[PBEsol on r²SCAN geometries] Rh (elemental rhodium) (Fm3̄m), Be replacing Rh at the peak of the γ-surface path for a 1/6[112̄] displacement on (111) (remark: not checked against measurements): segregation energy (on the site nearest the fault plane, negative if bound) = -0.103 eV
[PBE0-D3(BJ)] gaseous ZrCl2(OiPr)2: Zr-Cl distance (centre to ligand) = 2.373 Å, Zr-O distance (centre to ligand) = 1.884 Å, intrinsic atomic orbital charge on the central Zr = 1.44 e, Bader charge on the central Zr = 2.51 e
[r²SCAN+rVV10] TiO₂ in the rutile structure with La on 2 of the Ti sites and Li on 2 of the interstitial sites in 8 formula units, lowest arrangement found, stress-free, space group Ima2, the ideal rutile cell's axes a ≤ b (remark: not checked against measurements; undoped rutile TiO2 comes out much too soft; includes local shifts around the defects): mean polar displacement of Ti along a = 0.000 Å, mean polar displacement of Ti along b = 0.000 Å, mean polar displacement of Ti along c = 0.258 Å
[optB88-vdW//rev-vdW-DF2] dissociation of adsorbed CH₃CHO into adsorbed CH₃CO and adsorbed H on the Ru/Si-terminated (110) surface of CsCl-type RuSi (remark: not checked against measurements): reaction energy (each species adsorbed separately) = 0.00 eV
[optB88-vdW//rev-vdW-DF2] splitting of chemisorbed CHOH into adsorbed COH and a hydrogen adatom on Al-terminated Al₃Ta(110) (remark: not checked against measurements): reaction energy (each species adsorbed separately) = 0.68 eV
[ωB97M-V/C-PCM//B3LYP-D4] wet-etch reaction in which liquid water breaks the Ge-Ge bond of germanium modeled as a GeH(OH)₂-GeH₃ cluster, neat H₂O, direct path not via an adduct, 3 added explicit H₂O (remark: this method missed its lab check; ωB97M-V's barriers for Ge and SiGe are far above those from measured etch rates): Gibbs energy barrier at 25 °C (largest rise from the reactants or any minimum reached first) = 149.4 kJ/mol, log10 of the Eyring rate per bond in s⁻¹ (25 °C, in pure water) = -13.4
[r2SCAN] amorphous InGaZnO4 of low density (5.24 g/cm³), O atom (bonded to 2 In and 1 Ga; 3.27 Å from the defect) at interstitial H (charge -1; as H on metal; nearest metals Zn at 1.7 Å, Zn at 1.8 Å, Ga at 3.3 Å, In at 3.5 Å and In at 3.6 Å) (remark: such values missed their lab check; a learned potential made the glass; usually not the lowest form at this charge; includes a lasting rearrangement of the glass): quadrupole coupling C_Q of ¹⁷O = 5.79 MHz, field-gradient asymmetry η = 0.82
[rev-vdW-DF2] CH₃CH(CH₃)OH adsorbed on the (131) surface of C54-phase TiSi₂ with mixed Si/Ti termination (lattice parameters a < b < c) (remark: this method missed its lab check): adsorption energy (negative if bound) = -1.48 eV, formation energy (against CH4(g), H2O(g) and H2(g)) = 0.65 eV
[HSE06 ΔSCF on r²SCAN+rVV10 geometries] α-cristobalite SiO₂(101) surface with 4.9 single silanol groups per nm², C atom (in C2H7HfO3; bonded to 3 H and O; one of 2 alike) of the adsorbed product of the step O-Hf(OMe)3* + H2O → O-Hf(OH)(OMe)2* + MeOH (earlier: Hf(OMe)4 monomer binds at O-H and loses OMe as MeOH), coverage = 0.61/nm2 (remark: its lab check passed, but had no case like this; the product may have lower forms): core-level C 1s binding energy (from the vacuum level of the adsorbate-free surface, calibrated to one measured line) = 291.94 eV
[HSE06 ΔSCF] SiO₂ on Si₀.₇₅Ge₀.₂₅(001) biaxially strained to the Si lattice constant, Si atom (bonded to 3 O at 1.62 to 1.65 Å and 1 Si at 2.62 Å; 1.4 Å from the defect's centre; 3.3 Å into the amorphous SiO2 from the interface) at an O vacancy (charge 0; 3.0 Å into the amorphous SiO2 from the interface) in a stack (remark: atoms' shifts narrowly missed their lab check; one small model of the interface; the alloy is an ordered stand-in; the frozen core made Si's shifts 12% too large in test molecules): core-level Si 2p binding-energy shift (relative to the same atom without the defect) = -0.65 eV
[HSE06] diamond cubic elemental silicon, iron–zinc complex (Feᵢ–Zn_Si), charge 0, spin 2, about Cs symmetry, nucleus: Si with 3 Si at 2.35 to 2.39 Å, 1 Zn at 2.47 Å and 1 Fe at 2.56 Å, 2.56 Å from the atom with the most spin, mean of 2 alike (remark: the isotropic part lacks core polarization): principal ²⁹Si hyperfine value (smallest in size) = -11.5 MHz, principal ²⁹Si hyperfine value (middle in size) = -12.0 MHz, principal ²⁹Si hyperfine value (largest in size) = -23.4 MHz
[r2SCAN] F on O's site in amorphous In-Ga-Zn oxide (In:Ga:Zn = 2:1:2), at an O site originally bonded to Ga at 1.90 Å, In at 2.04 Å, In at 2.11 Å (remark: a learned potential made the glass; not checked against measurements; one site in one model; in a larger cell the conduction band may take its electrons): transition level below conduction band (+1/-1) = -0.99 eV
[r²SCAN+rVV10//rev-vdW-DF2] reaction W(N(CH3)2)* → W(CH3NCH2)* + H* on W(110) (remark: the same calculation in rev-vdW-DF2 missed its lab check): activation barrier from the adsorbed reactant = 0.69 eV
[RPBE on r²SCAN+rVV10 geometries] a shorted capacitor of wurtzite Al0.67Sc0.33N (0001) between N-ended VN(111) electrodes, 8 cation planes thick, ordered alloy with zigzag chains of the rarer cation, rock-salt VN strained to fit the film, abrupt single-domain model (remark: not checked against measurements; an electrode reconstructed; sensitive to spin): out-of-plane electric field in the film (negative if it opposes the polarization) = -0.3 MV/cm
[r²SCAN+rVV10] otherwise unpassivated In₀.₅Ga₀.₅As(110) surface, reaction CH3* + H* → CH4(g) (recombinative desorption) at two bonded surface atoms (Ga-CH3 and As-H), periodic surface cell, 1.46 nm² (remark: this method missed its lab check on barriers; a higher saddle may lie on the way; one random arrangement of the alloy): activation barrier = 1.49 eV, reverse barrier (from the adsorbed products) = 1.89 eV
[r2SCAN] RuAl (ruthenium monoaluminide) (Pm3̄m), neutral aluminum vacancy, Δμ_i ≤ 0 and vacancy E_f ≥ 0 as the only bounds on the rich limits, no limits from other compounds (remark: not checked against measurements; the vacancy wasn't relaxed in its final electronic state; the vacancy reconstructs): formation energy (Ru-rich) = 2.35 eV, formation energy (Al-rich) = 3.77 eV
[PBE0-D3(BJ)/SMD//B3LYP-D4] aqueous reaction between the HF₂⁻ anion and SiF₃-CH₂SiH₃ (a cluster analogue of SiC or SiCO) that breaks the Si–C linkage, plus 3 explicit H2O, etchant conc. 1 M, proceeding associatively (remark: this method missed its lab check): Gibbs energy barrier at 25 °C (largest rise from the reactants or any minimum reached first) = 110.3 kJ/mol, log10 of the Eyring rate per bond in s⁻¹ (25 °C, 1 mol/L of etchant) = -6.5
[CCSD(T)//ωB97X-D3(BJ)] the gas-phase dissociation ZnMe(OSiH3) → ZnMe + SiH3O (remark: not checked against measurements): bond dissociation energy at 0 K = 4.90 eV
[ωB97M-V//ωB97X-D3(BJ)] gaseous Mn(allyl)2, name: bis(allyl)manganese (remark: a ground state's spin is unsure): electronic energy of the sextet relative to the quartet = 0.04 eV
[r²SCAN+rVV10] substrate-free HfO₂ film 8 cation layers thick, cut parallel to the (111) plane of the monoclinic P21/c crystal, lateral cell dimensions optimized, as-cut areas used, no adsorbates (remark: not checked against measurements): lower principal in-plane strain from the bulk's lattice (positive if tensile) = -1.42 %, higher principal in-plane strain from the bulk's lattice (positive if tensile) = 0.06 %, energy gained by relaxing the in-plane lattice = 7.1 meV per cation
[transition-state theory on HSE06-D3(BJ)//r²SCAN+rVV10] non-crystalline Si₃N₄ with 4.3 surface NH₂ and 4.3 surface NH per square nanometer, reaction N-H* + HfCl4 → N-HfCl3* + HCl at a full inhibitor layer of acetic acid (bound by AcOH + NH2* → C2H3O2* + NH3; 4.3 per nm²), less one molecule per cell,, 1.16 nm² surface unit cell, gas-phase pressure of 10 Pa (remark: not checked against measurements; its edge-sharing tetrahedra may be unusually reactive; one patch of a glass that a learned potential made; the slab has a lower form; with estimated vibrations): Arrhenius activation energy of the reaction from the adsorbed state (250 °C) = 1.58 eV, log10 of the rate constant of the reaction from the adsorbed state in s⁻¹ (250 °C) = -2.1, log10 of the reverse rate constant in s⁻¹ (250 °C) = 12.1, log10 of the reaction probability per collision (250 °C) = 0.0
[r2SCAN] vacant O site with NH introduced, located close to where amorphous SiO₂ meets amorphous InGaZnO₄ in model 2, 5.7 Å into the a-SiO₂ from interface 2 (remark: one site in one model; shallow levels aren't counted): stable charge across the gap of amorphous InGaZnO4 = 0.00 e
[DD-RSH-CAM] cubic yttrium sesquioxide, substitutional calcium impurity at the yttrium site, at the 8a Wyckoff position with 6 O nearest neighbours, average distance 2.28 Å: distance from the Ca atom to its nearest neighbour, O (charge +2) = 2.21 Å, displacement of the Ca atom from the lattice site (charge +2) = 0.38 Å, distance from the Ca atom to its nearest neighbour, O (charge 0) = 2.28 Å, displacement of the Ca atom from the lattice site (charge 0) = 0.11 Å, distance from the Ca atom to its nearest neighbour, O (charge -1) = 2.38 Å, displacement of the Ca atom from the lattice site (charge -1) = 0.00 Å
[transition-state theory on optB88-vdW//r²SCAN+rVV10] bare Mo(110) surface, reaction [C4H9S]* + Mo(C6H6)2 → [C4H9S]Mo(C6H6)* + C6H6 at a full inhibitor layer of butanethiol (bound by BuSH → C4H9S* + ½ H2; 5.9 per nm²), less one molecule per cell,, 1.54 nm² surface unit cell, gas-phase pressure of 10 Pa (remark: not checked against measurements; from a constrained structure, not a true saddle; its electronic state is in doubt; with estimated vibrations): log10 of the rate constant of the reaction from the adsorbed state in s⁻¹ (250 °C) = -37.4
[ωB97M-V//ωB97X-D3(BJ)] gaseous OF, name: oxygen monofluoride (remark: not checked against measurements): vertical ionization energy = 13.01 eV, vertical electron affinity = 1.76 eV, anion vertical detachment energy = 2.55 eV
[scalar-relativistic CCSD(T)] pair of neutral Y and Lu atoms in vacuum, lowest-lying state found, measured from the free-atom dissociation limit (remark: not checked against measurements): interaction energy (1 Å apart) = 218.4 eV, interaction energy (1.1 Å apart) = 139.3 eV, interaction energy (1.2 Å apart) = 91.13 eV, interaction energy (1.3 Å apart) = 60.02 eV, interaction energy (1.4 Å apart) = 39.91 eV, interaction energy (1.5 Å apart) = 26.69 eV
[ωB97M-V//ωB97X-D3(BJ)] the gas-phase ion-pair formation e⁻ + SeMe(SiH3) → SeMe⁻ + SiH3⁺ + e⁻ (remark: not checked against measurements): thermochemical threshold energy at 0 K = 9.43 eV
[ωB97M-V/SMD//B3LYP-D4 with no outer waters] ligand-exchange equilibrium [Sb(OH)₆]⁻ + HF ⇌ [SbF(OH)₅]⁻ + H₂O in water (remark: not checked against measurements, and ωB97M-V/SMD's mean absolute error on binding constants is 8.1 log units): log10 of the equilibrium constant at 25 °C = 8.5, standard Gibbs energy of reaction at 25 °C = -48.6 kJ/mol
[r2SCAN] Al at Hf's lattice site in an m-HfO₂(010) stack between TiN(001) electrodes, excess O 3.7 nm⁻², in m-HfO₂, 5.9 Å from the outermost atomic plane of the electrode at interface 1, coordinated by 7 O, 9.4×10¹³ cm⁻² (remark: one site in one model; not checked against measurements): formation energy at the electrode's Fermi level (against fcc Al and hcp Hf) = 2.12 eV
[PBEsol (partly with r²SCAN force constants) + T-matrix and Boltzmann transport] BN (F-43m), Fe on B's site, charge +1, no free-carrier scattering, 1e20 defects/cm³ (remark: the same calculation in r2SCAN missed its lab check on dopants that give free carriers; the defect's scattering is probably a little low; from a small supercell, whose images affect the defect strongly): mean phonon-defect scattering rate from the force-constant change alone (3 THz) = 0.084 ns⁻¹, mean phonon-defect scattering rate from the force-constant change alone (4 THz) = 0.28 ns⁻¹, mean phonon-defect scattering rate from the force-constant change alone (6 THz) = 1.7 ns⁻¹, mean phonon-defect scattering rate from the force-constant change alone (8 THz) = 7.2 ns⁻¹, mean phonon-defect scattering rate from the force-constant change alone (12 THz) = 110 ns⁻¹, mean phonon-defect scattering rate from the force-constant change alone (16 THz) = 100 ns⁻¹
[r²SCAN+rVV10 on rev-vdW-DF2 geometries] pristine Ru(0001), ordered monolayer of the thiol C10H5F17S (R-SH → RS* + ½ H2, R = 1H,1H,2H,2H-perfluorodecyl), molecules packed at 2.27 per nm², 1 to a cell (remark: not checked against measurements): reaction energy per molecule (from the uncoated surface and the gas, negative if favourable) = -3.15 eV, work function of the uncoated surface = 5.16 eV
[r²SCAN+rVV10//rev-vdW-DF2] the reaction CHOH* → COH* + H* on Ni-terminated δ-Ni2Si(100) (axes b < a < c) (remark: the same calculation in rev-vdW-DF2 missed its lab check): activation barrier from the adsorbed reactant = 0.61 eV